Simulation summary

According to r²SCAN, Sr₃Ni₂Sn₃ (space group C2/m) has a shear modulus of 21.1 GPa, a Young's modulus of 53.9 GPa, a Poisson ratio of 0.28, a density of 5.62 g/cm³, a hydrostatic bulk modulus of 38.7 GPa and a universal anisotropy index of 1.6.
At the r²SCAN level, MgNi2Ir (space group Cmmm) shows a shear modulus of 87.7 GPa, a Young's modulus of 229 GPa, a Poisson ratio of 0.31, a density of 11 g/cm³, a hydrostatic bulk modulus of 196 GPa and a universal anisotropy index of 1.9.
At the r²SCAN level, Zr₈C₄N₃ (space group C2/m) shows a shear modulus of 153 GPa, a Young's modulus of 373 GPa, a Poisson ratio of 0.22, a density of 6.73 g/cm³, a hydrostatic bulk modulus of 221 GPa and a universal anisotropy index of 0.00.
At the r²SCAN level, cubic perovskite NdAlO₃ (space group Pm3̄m) shows a shear modulus of 154 GPa, a Young's modulus of 375 GPa, a Poisson ratio of 0.22, a density of 6.93 g/cm³, a hydrostatic bulk modulus of 219 GPa and a universal anisotropy index of 0.13. As measured, NdAlO3 (R-3c) has a density of 7030 kg/m³.